Simulation summary

Calculations on the (0 0 1) surface of CaNi4Sn6 (space group I-42m, #121) (9.4 Å film) with optB88-vdW yield a N(E) within ~0.2 eV of EF of 0.523 states/eV per atom.
With DFT (PBEsol), we obtain for BiTeS (space group C2/m) (remark: doubtful: the k-mesh, or the interpolation on it, may be too coarse) a lowest optical phonon frequency at Γ (imaginary shown as negative) of 26.18 cm⁻¹.
With LMBJ, we obtain for a Pb substitutional on Bi (Pb_{Bi}) in NaBiZr2O6 (space group R3, #146) (1 in 4) a calculated maximum gap around the Fermi energy of 2.918 eV and a calculated occupied-unoccupied gap of 0.937 eV.
Calculations on the neutral As vacancy (V_{As}) (next to 6 Ca and 3 Cu) in CaCuAs (space group P31m, #157) (27-atom cell, from the pure elements) with HSE06 hybrid DFT (remark: doubtful: it includes the strain energy of another functional's geometry) yield an energy of formation of 3.91 eV.
Calculations on an Al substitutional on Ni (Al_{Ni}) in NiCr2O4 (nickel chromite) (space group I4_1/amd, #141) (1 in 4) with vdW-DF-C09 yield a N(E) within ~0.4 eV of EF of 0.789 states/eV per atom, a near-EF spin polarization of -0.75 %, a cell spin magnetic moment of 26.37 μB and a maximum site-projected spin moment of 2.701 μB.
Calculations on Pb6S5Te (space group C2/m, #12) with AM05 yield a calculated band-gap energy of 0.46 eV.
Calculations on Ti5Co4Cu (space group P4/mmm, #123) with DFT-LDA yield a N(E) within ~0.2 eV of EF of 1.335 states/eV per atom, a near-EF spin polarization of 1.37 % and a maximum site-projected spin moment of 0.175 μB.
Calculations on a Zr substitutional on Ti (Zr_{Ti}) (site 1 of 4) in Ti4Pt4Ge3Si (space group R3m, #160) (1 in 12) with HSE06 hybrid DFT yield a calculated maximum gap around the Fermi energy of 1.670 eV and a calculated occupied-unoccupied gap of 1.670 eV.
With r2SCAN meta-GGA, we obtain for TaCo4Al5 (space group P4/mmm) a formation energy per atom of -0.49 eV/atom.
With r2SCAN meta-GGA, we obtain for a neutral Se-on-Ga antisite defect (Se_{Ga}) in In2GaTe2Se (space group I4mm, #107) (30-atom cell) an average displacement of first-nearest-neighbor atoms away from the defect site of 0.076 Å and a maximum host-atom displacement of 0.255 Å.
Calculations on a neutral O interstitial (O_{i}) in MgMo2Si2 (space group P4/mbm, #127) (30-atom cell) with DFT (PBEsol) yield a N(E) within ~0.4 eV of EF of 0.331 states/eV per atom.
With HSE06 hybrid DFT, we obtain for a Ca substitutional on Ba (Ca_{Ba}) (12-fold site) in Ba2SrIn (space group P4mm, #99) (1 in 16) a substitution energy of -0.02 eV.
With HSEsol, we obtain for the (1 0 1) surface of LaNi4Si2 (space group I4/mcm, #140) (12.8 Å film) a work function of 3.54 eV.
With PBEsol+DMFT, we obtain for an Ag substitutional on Cu (Ag_{Cu}) (site 1 of 3) in Ru2Co3Cu5 (space group P-6m2, #187) (20% Ag) a maximum dynamically screened moment of a d shell in the paramagnetic state of 0.600 μB and an instantaneous d-shell moment (maximum over sites) of 1.584 μB.
Calculations on the (0 1 0) surface of PtNi3 (space group C2/m, #12) (6.5 Å film) with MACE-MPA-0 (machine-learned potential) yield a surface energy γ of 2.28 J/m^2.
Calculations on the neutral Li vacancy (V_{Li}) in FrLiHgS2 (space group I-4m2, #119) (25-atom cell, from the pure elements) with r2SCAN-L yield an energy of formation of 2.91 eV.
With optB88-vdW, we obtain for a (100)-cut slab of CaZn2GaSi (about 8 Å thick (on the ordered crystal's own axes), with La for the outermost Ca) a calculated band-gap energy of 0.00 eV.
With r2SCAN meta-GGA, we obtain for a neutral H self-interstitial (H_{i}) in laurionite-type BaHOCl (32-atom cell) a cell spin magnetic moment of 1 μB and a maximum site-projected spin moment of 0.064 μB.
Calculations on a neutral Ti-on-Hf antisite defect (Ti_{Hf}) (site 2 of 2) in ordered Hf0.75Ti0.25C (space group Pmmm, #47) (32-atom cell, from the pure elements) with LAK (remark: doubtful: it includes the strain energy of another functional's geometry) yield an energy of formation of 0.34 eV.
With DFT-LDA, we obtain for the (10-10) surface of Sc3AsS2 (space group P-3m1) (9.6 Å film) a N(E) within ~0.2 eV of EF of 0.587 states/eV per atom.
Calculations on the (0 1 0) surface of ordered MgS0.2Se0.8 (space group Immm, #71) (10.8 Å film) with HSE06 hybrid DFT yield a calculated minimum vertical band gap of 3.228 eV.
Calculations on the (11-20) surface of ZrTiC2 (space group R-3m) (8.0 Å film) with HSE06 hybrid DFT yield a calculated band-gap energy of 0.00 eV.
Calculations on a neutral Cu-on-Mg antisite defect (Cu_{Mg}) (site 2 of 2) in Mg2Cu (space group Fddd, #70) (36-atom cell, Cu-rich) with BLYP (remark: doubtful: it includes the strain energy of another functional's geometry) yield an energy of formation of 0.00 eV.
With r2SCAN+rVV10, we obtain for Hf2TiVO8 (space group Pmmm, #47) a maximum site-projected spin moment of 0.891 μB.
Calculations on ScNi8Au3 (space group R3m, #160) with DFT (PBEsol) yield a N(E) within ~0.4 eV of EF of 1.138 states/eV per atom.
With DFT (PBEsol), we obtain for HfCo6Ga5 (space group Cmmm, #65) a lowest optical phonon frequency at Γ (imaginary shown as negative) of 113.8 cm⁻¹.
Calculations on Ba2CuZn (space group Amm2, #38) with r2SCAN meta-GGA yield a formation energy per atom of -0.07 eV/atom.
Calculations on a Co substitutional on Au (Co_{Au}) in Ba2AuInO4 (space group P4/mmm, #123) (1 in 4) with DD-r2SCANH (remark: doubtful) yield a calculated maximum gap around the Fermi energy of 2.790 eV.
With DFT (PBEsol), we obtain for the (10-10) surface of HfMoSi (space group P-62m, #189) (12.1 Å film) a N(E) within ~0.2 eV of EF of 0.812 states/eV per atom.
Calculations on a neutral Mo-on-Cr antisite defect (Mo_{Cr}) in Mo7Cr (space group R-3m, #166) (32-atom cell) with HSE03 yield a N(E) within ~0.4 eV of EF of 0.534 states/eV per atom.
Calculations on BeMg2TeSeS (space group Cm, #8) with r2SCAN+D4 yield an alloy formation enthalpy from the Cm parent compounds BeMg2Te2Se and BeMg2SeS2 of -15.89 meV per atom.
With r2SCAN meta-GGA, we obtain for Cs2CdGeS2O2 (space group C2, #5) an effective mass of electrons of 0.38 m_0.